Computed values

orthorhombic TiWB (131) surface in Cmcm by r2SCAN meta-GGA => surface energy 3.36 J m-2
orthorhombic TlNbB2O6 in Pna21 by r2SCAN meta-GGA => formation energy from the elements -2.48 eV atom⁻¹
hexagonal BaZn(BO3)F in P-6, carriers: both by HSE06 hybrid DFT => smallest principal electron effective mass (HSE06) 0.48 m0, HSE06 electron effective mass along the heaviest direction 0.51 m0, conduction-band DOS effective mass from HSE06 0.49 m0, assured DOS mass m_d* for electrons from HSE06 0.49 m0, N_v*K* (electrons, HSE06) 1, assured HSE06 conduction-band complexity factor 1
Ba6Ga2O8(O2) in I4/m by r2SCAN meta-GGA => mass density 5.80 g/cm3, E_compound − E_competing phases 28 meV atom⁻¹, crystal binding energy relative to isolated atoms 5.12 eV atom⁻¹